Calculated properties

Task: estimate the harmonic transition-state theory on optB88-vdW//rev-vdW-DF2 result for MoO2I_ads → MoO2_ads + I_ads on silicon-terminated Mo5Si3(110) (remark: the same calculation in rev-vdW-DF2 missed its lab check on barriers; an earlier saddle may be higher; no saddle, and the path may rise further).
Answer: log10(k_f/s⁻¹) at 200 °C 10.1, log10(k_f/s⁻¹) at 300 °C 10.6, log10(k_f/s⁻¹) at 400 °C 11.0 and log10(k_rev/s⁻¹) at 300 °C, per site at unit coverages 10.2

Q: What does r2SCAN+rVV10 give for RuO4 adsorbed at a hydroxylated β-Ga2O3(010) surface with 5.8 singly coordinated and 5.8 bridging OH per nm² (molecularly adsorbed at 0.73 per nm²)?
A: The E_def(surface) is 0.18 eV, the molecular deformation energy on adsorption is 0.22 eV, the interaction energy of the deformed adsorbate and surface is -1.18 eV, the change in nonlocal dispersion energy on adsorption is -0.34 eV, the change in zero-point vibrational energy on adsorption is 0.03 eV and the highest harmonic wavenumber of the adsorbate is 977 cm-1.

Q: What does r2SCAN+rVV10 give for initially bare WO3(001) (monoclinic phase) + 1.8 HF/nm² adsorbed (1.08 nm^2 surface supercell)?
A: The valence band edge of the top half of the slab, referenced to the vacuum level is -8.36 eV and the LUMO level of the upper half of the slab relative to vacuum is -6.40 eV.

Q: What does r2SCAN+rVV10 on rev-vdW-DF2 geometries give for an ordered monolayer of the carboxylic acid C12H24O2 (R-COOH → RCOO* + H*, R = undecyl, H* on a surface anion) on bare w-ZnO(10-10) (remark: not checked against measurements; a small difference, which magnifies errors)?
A: The differential reaction energy per molecule from 2.98 to 3.98 molecules/nm² (negative = favorable) is -2.3 eV and the differential reaction energy per molecule from 3.98 to 4.47 molecules/nm² (negative = favorable) is -1.8 eV.

Q: What does PBEsol on r2SCAN+rVV10 geometries give for Ba5Sn4O13 in the Ruddlesden-Popper structure (fully relaxed, space group I4/mmm, axes of the ideal Ruddlesden-Popper cell with a ≤ b) (remark: this method missed its lab check)?
A: The optical relative permittivity parallel to a is 4.73, the electronic dielectric constant ε_∞ along b is 4.73 and the cc component of the high-frequency dielectric tensor ε_∞ is 4.75.

Task: estimate the transition-state theory on rev-vdW-DF2//r2SCAN+rVV10 result for the reaction O-SiH3* + tBuOH → O-SiH2(OtBu)* + H2 (co-reactant's ligand exchange; following O-H* + SiH3(NiPr2) → O-SiH3* + HNiPr2; the grafted Si is bonded to one O of the surface) on α-cristobalite SiO2(101) with a single-silanol density of 4.9 nm⁻² (slab area 1.63 nm² per cell) (remark: r2SCAN+rVV10 missed its lab check on barriers; a higher saddle may lie on the way).
Answer: common logarithm of the rate coefficient in s⁻¹ for reaction from the adsorbed state at T = 100 °C -7.5, common logarithm of the rate coefficient in s⁻¹ for reaction from the adsorbed state at T = 200 °C -3.6, common logarithm of the rate coefficient in s⁻¹ for reaction from the adsorbed state at T = 300 °C -1.1 and common logarithm of the rate coefficient in s⁻¹ for reaction from the adsorbed state at T = 400 °C 0.7

Q: What does r2SCAN+rVV10 give for a 4-atom Sn cluster on TiN(111), with a full layer of F in the places of the next N (lowest heaped or upright form) (remark: an idealized termination)?
A: The shortest Sn-Sn bond length in the cluster is 2.82 Å, the shortest adsorbate–F(surface) distance is 3.44 Å, the total Bader charge of the cluster is 0.08 e, the m_s of the cluster (Hirshfeld, net) is 0.0 μB and the cluster–support adhesion energy, E_adh (gas-phase cluster fixed in the adsorbed geometry as reference, positive for binding) is 0.36 eV.

Task: estimate the r²SCAN result for a nearest-neighbor Zn_Ga–Si_Ga pair in CuAu-I ordered In0.5Ga0.5As (space group P-4m2) ((001) layers occupied alternately by In and Ga (in practice a mostly random solid solution), charge q = 0) (remark: such values missed their lab check; one k-point can split like atoms by about 0.3 eV).
Answer: As 3d XPS binding energy shift from the pristine host (initial-state approximation, one atom 1.3 Å away from the defect center) 0.04 eV, As 3d BE(defective) − BE(pristine), initial state only, 2-atom mean for the lower-valued of 2 kinds of site at 3.2 Å from the defect centre -0.29 eV, arsenic 3d initial-state chemical shift in binding energy, referenced to the perfect lattice and averaged over the 2 atoms in the higher-valued of 2 distinct sets lying 3.2 Å from the centre of the defect 0.30 eV, initial-state As 3d ΔBE referenced to the defect-free host (1 atom, distance to defect center 4.3 Å, algebraic minimum over 2 nonequivalent sites at that distance) -0.31 eV and initial-state As 3d core-level binding energy shift relative to the pristine crystal for an atom 4.3 Å from the defect center (higher value of 2 inequivalent site types at that distance) 0.34 eV

Task: estimate the LC-ωPBE-D3(BJ)/SMD//B3LYP-D4 result for the aqueous cleavage of the Si-O bond of Si-OH at a corner of the cube Si8O12, whose other corners bear H (a cluster model of SiO2) by water (3 further explicit waters, in pure water, associative path) (remark: this method missed its lab check).
Answer: Gibbs energy ΔG of the post-reactive complex relative to the reactants at infinite separation (25 °C) 16.8 kJ mol⁻¹

Task: estimate the rev-vdW-DF2 result for the band of the bend of SiH bonded to three Si (4 modes per cell) beside the reacting site before the step SiH2Cl2(g) → SiHCl2* + H* (at two neighbouring top atoms (bare Si and bare Si)) on Si(111) with adsorbed H covering the rest of the surface (supercell cross-section 1.2 nm²) (remark: not checked against measurements).
Answer: out-of-plane IR intensity per cell 0.0 km/mol

Q: What does r²SCAN give for NbSi2 (space group P6222) (C40 structure, in tension along [0001], other stresses relaxed) (remark: past the first instability in r2SCAN)?
A: The volumetric strain at a tensile strain of 17.5% is 11.7 %, the volumetric strain at a tensile strain of 20% is 13.3 % and the volumetric strain at a tensile strain of 22.5% is 14.9 %.

Q: What does ωB97M-V//ωB97X-D3(BJ) give for the reactant complex of the gas-phase abstraction Al(C2H5)3 + Br → Al(CH3CH)(C2H5)2 + HBr (doublet) (remark: not checked against measurements)?
A: The enthalpy minus the summed enthalpies of the isolated reactants, all at 298 K is -165.6 kJ mol⁻¹.

Q: What does r2SCAN ΔSCF on r2SCAN+rVV10 geometries give for a C atom (in C5H5; bonded to H and 2 C, and to Ta of the surface) of the adsorbed product of the step RuCp2 → Ru(C5H5)* + C5H5* on bare Ta(110) (coverage 0.81 per nm²) (remark: its lab check passed, but had no case like this; the product may have lower forms)?
A: The C 1s binding energy (referenced to the Fermi level, calibrated to one measured line) is 283.87 eV.

Task: estimate the RPBE result for a 3-atom Pd cluster on Ti(0001) (lowest form found, unreacted with the surface) (remark: the same calculation in r2SCAN+rVV10 missed its lab check; the slab's magnetism may be an artefact; this method wrongly makes the bulk metal magnetic).
Answer: per-atom energy with the bulk metal as zero -1.20 eV

Task: estimate the ωB97M-V//ωB97X-D3(BJ) result for the gas-phase dissociative ionization e⁻ + LaCl2(NEt2) → LaCl(NEt2)⁺ (rearranged) + Cl + 2 e⁻ (remark: not checked against measurements).
Answer: minimum energy thermochemically required for the reaction at 0 K 10.36 eV

Q: What does HSE06 give for a nearest-neighbor Y_Al–Ge_Al pair in corundum (aluminum oxide) (charge 0, spin 1/2, about C3 symmetry, nucleus: Al with 6 O at 1.84 to 1.99 Å, 3.49 Å from the atom with the most spin, mean of 3 alike) (remark: this charge is never the stable one)?
A: The quadrupole coupling constant C_Q(²⁷Al) is -3.31 MHz, the electric field gradient asymmetry parameter is 0.71, the integrated spin magnetization in the atom's Voronoi volume is 0.002 electrons, the net p-electron spin within the atom's projector augmented-wave sphere is 0.001 electrons and the atomic d spin population ρ_d (PAW sphere) is 0.001 electrons.